DFT results

AlIn3Sb3N (space group R3m) / DFT-LDA / E_mix (ref. In4Sb3N and Al4Sb3N, both P-43m): -20.64 meV/atom